Simulation summary

In₃SCl₇ (P3m1, trigonal) by r2SCAN+rVV10 → magnitude of CQ(S) 6.07 MHz, maximum sulfur nuclear quadrupole resonance (NQR) frequency 3.03 MHz
SrCaSn2 (Pmc21) by r2SCAN → magnitude of CQ(Ca) 1.07 MHz, maximum calcium nuclear quadrupole resonance (NQR) frequency 0.227 MHz
CsMgPO₄ (Pnma, orthorhombic) by r2SCAN → magnitude of CQ(Mg) 1.96 MHz, maximum magnesium nuclear quadrupole resonance (NQR) frequency 0.551 MHz, EFG tensor eigenvalue Vzz for P 0.132 ×10²¹ V/m², P-site field-gradient asymmetry parameter 0.48
Ba₂NiF₆ (I4/mmm, tetragonal) by r2SCAN+U → magnitude of CQ(Ni) 23.4 MHz, maximum nickel nuclear quadrupole resonance (NQR) frequency 11.7 MHz
HfTiSbAs (P-6m2, hexagonal) by r2SCAN → magnitude of CQ(Ti) 8.88 MHz, maximum titanium nuclear quadrupole resonance (NQR) frequency 1.90 MHz, EFG tensor eigenvalue Vzz for As 2.23 ×10²¹ V/m², As-site field-gradient asymmetry parameter 0.00, magnitude of CQ(As) 16.8 MHz, maximum arsenic nuclear quadrupole resonance (NQR) frequency 8.39 MHz
NaLi₂YSb₂ (P-3m1, trigonal) by r2SCAN → magnitude of CQ(Li) 0.050 MHz, maximum lithium nuclear quadrupole resonance (NQR) frequency 0.025 MHz, EFG tensor eigenvalue Vzz for Y -0.85 ×10²¹ V/m², Y-site field-gradient asymmetry parameter 0.00, EFG tensor eigenvalue Vzz for Sb 1.18 ×10²¹ V/m², Sb-site field-gradient asymmetry parameter 0.00
ZrCuZnSn (Pmmm) by r2SCAN → magnitude of CQ(Cu) 14.3 MHz, maximum copper nuclear quadrupole resonance (NQR) frequency 7.28 MHz, EFG tensor eigenvalue Vzz for Zn 4.61 ×10²¹ V/m², Zn-site field-gradient asymmetry parameter 0.65, magnitude of CQ(Zn) 13.6 MHz, maximum zinc nuclear quadrupole resonance (NQR) frequency 3.81 MHz
Sc2PtZn2 (Cmmm) by r2SCAN → magnitude of CQ(Zn) 25.2 MHz, maximum zinc nuclear quadrupole resonance (NQR) frequency 7.53 MHz
ScZrZn₂ (P4/mmm, tetragonal) by r2SCAN → magnitude of CQ(Zr) 6.78 MHz, maximum zirconium nuclear quadrupole resonance (NQR) frequency 2.03 MHz, EFG tensor eigenvalue Vzz for Zn -0.51 ×10²¹ V/m², Zn-site field-gradient asymmetry parameter 0.00, magnitude of CQ(Zn) 1.51 MHz, maximum zinc nuclear quadrupole resonance (NQR) frequency 0.452 MHz
SrCu₄P₃ (P4/mmm, tetragonal) by r2SCAN → magnitude of CQ(Cu) 4.16 MHz, maximum copper nuclear quadrupole resonance (NQR) frequency 2.15 MHz
CaGaTeO₆ (P-31c, trigonal) by r2SCAN → magnitude of CQ(O) 4.87 MHz, maximum oxygen nuclear quadrupole resonance (NQR) frequency 1.38 MHz
M'-type LuTaO₄ by r2SCAN → magnitude of CQ(Ta) 2265 MHz, maximum tantalum nuclear quadrupole resonance (NQR) frequency 484 MHz
Na₃Cr(BO₃)(PO₄) (P2₁/m, monoclinic) by r2SCAN+U → magnitude of CQ(B) 2.52 MHz, maximum boron nuclear quadrupole resonance (NQR) frequency 1.29 MHz, EFG tensor eigenvalue Vzz for P 0.38 ×10²¹ V/m², P-site field-gradient asymmetry parameter 0.19
C13H13BrCuN2O2 (P-1) by r2SCAN+rVV10 → magnitude of CQ(Br) 198 MHz, maximum bromine nuclear quadrupole resonance (NQR) frequency 100 MHz
CsMgPuTe3 (Cmcm) by r2SCAN+rVV10 → magnitude of CQ(Mg) 4.56 MHz, maximum magnesium nuclear quadrupole resonance (NQR) frequency 1.37 MHz
La3PdSn3Ge2 (P-62m) by r2SCAN → magnitude of CQ(Ge) 71.0 MHz, maximum germanium nuclear quadrupole resonance (NQR) frequency 11.8 MHz
HfNb₂C₃ (Immm, orthorhombic) by r2SCAN → magnitude of CQ(Nb) 6.12 MHz, maximum niobium nuclear quadrupole resonance (NQR) frequency 1.02 MHz
LiSr3AuO6 (R-3c) by r2SCAN → magnitude of CQ(Sr) 34.6 MHz, maximum strontium nuclear quadrupole resonance (NQR) frequency 5.57 MHz, EFG tensor eigenvalue Vzz for O 15.8 ×10²¹ V/m², O-site field-gradient asymmetry parameter 0.06, magnitude of CQ(O) 9.75 MHz, maximum oxygen nuclear quadrupole resonance (NQR) frequency 2.92 MHz
RbLiHfSe₃ (P2₁/m, monoclinic) by r2SCAN+rVV10 → magnitude of CQ(Li) 0.025 MHz, maximum lithium nuclear quadrupole resonance (NQR) frequency 0.012 MHz, EFG tensor eigenvalue Vzz for Hf -9.17 ×10²¹ V/m², Hf-site field-gradient asymmetry parameter 0.31, magnitude of CQ(Hf) 747 MHz, maximum hafnium nuclear quadrupole resonance (NQR) frequency 159 MHz
CsRbK₂OBr₂ (I4mm, tetragonal) by r2SCAN+rVV10 → magnitude of CQ(Rb) 28.1 MHz, maximum rubidium nuclear quadrupole resonance (NQR) frequency 14.1 MHz, EFG tensor eigenvalue Vzz for K -8.71 ×10²¹ V/m², K-site field-gradient asymmetry parameter 0.14, magnitude of CQ(K) 12.7 MHz, maximum potassium nuclear quadrupole resonance (NQR) frequency 6.37 MHz
Nb₂Ir₂GaSb (I-42d, tetragonal) by r2SCAN → magnitude of CQ(Ga) 3.00 MHz, maximum gallium nuclear quadrupole resonance (NQR) frequency 1.50 MHz, EFG tensor eigenvalue Vzz for Sb 1.43 ×10²¹ V/m², Sb-site field-gradient asymmetry parameter 0.00, magnitude of CQ(Sb) 18.7 MHz, maximum antimony nuclear quadrupole resonance (NQR) frequency 5.62 MHz
GdMn₃V₄O₁₂ (R-3, rhombohedral) by r2SCAN+U → magnitude of CQ(Mn) 88.5 MHz, maximum manganese nuclear quadrupole resonance (NQR) frequency 25.9 MHz
Y₆GeBi₂Te₃ (C2/m, monoclinic) by r2SCAN+rVV10 → magnitude of CQ(Bi) 38.0 MHz, maximum bismuth nuclear quadrupole resonance (NQR) frequency 6.19 MHz
ScMnRhSi₂ (I-4m2, tetragonal) by r2SCAN → magnitude of CQ(Mn) 13.1 MHz, maximum manganese nuclear quadrupole resonance (NQR) frequency 3.65 MHz, EFG tensor eigenvalue Vzz for Rh 3.30 ×10²¹ V/m², Rh-site field-gradient asymmetry parameter 0.38, EFG tensor eigenvalue Vzz for Si -0.83 ×10²¹ V/m², Si-site field-gradient asymmetry parameter 0.83
TiNbNi (Fddd, orthorhombic) by r2SCAN → magnitude of CQ(Nb) 89.5 MHz, maximum niobium nuclear quadrupole resonance (NQR) frequency 14.4 MHz, EFG tensor eigenvalue Vzz for Ni 3.57 ×10²¹ V/m², Ni-site field-gradient asymmetry parameter 0.63, magnitude of CQ(Ni) 14.0 MHz, maximum nickel nuclear quadrupole resonance (NQR) frequency 7.43 MHz
Ba₂MgZn₄Al₃ (P-4m2, tetragonal) by r2SCAN → magnitude of CQ(Mg) 3.18 MHz, maximum magnesium nuclear quadrupole resonance (NQR) frequency 0.953 MHz
La₂Zr₂O₅Te₂ (I4/mmm, tetragonal) by r2SCAN+rVV10 → magnitude of CQ(Zr) 20.4 MHz, maximum zirconium nuclear quadrupole resonance (NQR) frequency 6.11 MHz, EFG tensor eigenvalue Vzz for Te 9.09 ×10²¹ V/m², Te-site field-gradient asymmetry parameter 0.00
Ca₂GaSbSe₅ (Cmc2₁, orthorhombic) by r2SCAN+rVV10 → magnitude of CQ(Sb) 96.6 MHz, maximum antimony nuclear quadrupole resonance (NQR) frequency 28.6 MHz
MgPd₂Au₈ (Immm, orthorhombic) by r2SCAN → magnitude of CQ(Pd) 16.4 MHz, maximum palladium nuclear quadrupole resonance (NQR) frequency 4.92 MHz
Ni2Cu3Zn2 (P-1) by r2SCAN → magnitude of CQ(Zn) 2.63 MHz, maximum zinc nuclear quadrupole resonance (NQR) frequency 0.732 MHz
alpha-BeSO₄ by r2SCAN → magnitude of CQ(S) 1.21 MHz, maximum sulfur nuclear quadrupole resonance (NQR) frequency 0.603 MHz, EFG tensor eigenvalue Vzz for O 14.5 ×10²¹ V/m², O-site field-gradient asymmetry parameter 0.13, magnitude of CQ(O) 8.95 MHz, maximum oxygen nuclear quadrupole resonance (NQR) frequency 2.68 MHz
CsAl(SO₄)₂ (P-3m1, trigonal) by r2SCAN → magnitude of CQ(Al) 1.51 MHz, maximum aluminum nuclear quadrupole resonance (NQR) frequency 0.453 MHz, EFG tensor eigenvalue Vzz for S -3.75 ×10²¹ V/m², S-site field-gradient asymmetry parameter 0.00, magnitude of CQ(S) 6.29 MHz, maximum sulfur nuclear quadrupole resonance (NQR) frequency 3.14 MHz